{"formula": "Ni₃Zr₃Sb₄", "sg": "No. 220", "xc": "r²SCAN", "electron-phonon coupling λ with 0.1 holes per atom in r2SCAN": 0.99, "logarithmic mean energy of the phonons that couple with 0.1 holes per atom in r2SCAN [meV]": 11.7, "superconducting temperature by anisotropic theory with 0.1 holes per atom in r2SCAN [K]": 9.9, "superconducting temperature with 0.1 holes per atom in r2SCAN [K]": 9.3}